First-principles data

[r²SCAN+U] Ag₃CrF₇ (silver chromium fluoride) (Cm, monoclinic): shear modulus G = 14.4 GPa, elastic modulus (E) = 40.0 GPa, Poisson's ratio = 0.39, density = 5.68 g/cm³, bulk modulus (K) = 58.4 GPa, universal anisotropy index A^U = 0.87
[r²SCAN+rVV10] CsMgInAs₂ (cesium magnesium indium arsenide) (C2/m, monoclinic): occupation n_5p per Cs atom = 6.0, centroid of the occupied Cs 5p PDOS (E_VBM = 0) = -8.87 eV, occupation n_5s per In atom = 1.1, centroid of the occupied In 5s PDOS (E_VBM = 0) = -5.67 eV, occupation n_5p per In atom = 1.8, occupation n_4s per As atom = 1.7
[r2SCAN] intermetallic RhPdPt (P3m1, trigonal): net magnetization = 0.51 μB/atom
[r²SCAN with spin–orbit coupling] As₂Ga₂O₇Ra (R32, rhombohedral): magnitude of the valence-band spin splitting = 2 meV, spin-orbit-induced spin splitting in the conduction band = 10 meV
[r2SCAN] PrMgNi₄H₄ (praseodymium magnesium nickel hydride) (Pmn2₁, orthorhombic): M_tot (excl. 4f) = 0.00 μB per formula unit
[r2SCAN] Ge₂O₈PaY (I4̄m2, tetragonal): effective mass of holes in the a–b plane = 1.6 mₑ, hole effective mass along the c axis = 8.9 mₑ
[r2SCAN] Fr₂LiGa₃F₁₂ (francium lithium gallium fluoride) (R3̄m, rhombohedral): VB1–VB2 splitting = 0.00 eV
[r2SCAN] BaFeN3 (Cmcm): me* along a = 0.54 mₑ, effective electron mass in the c direction = 2.0 mₑ, electron mass parallel to the b-axis = 12 mₑ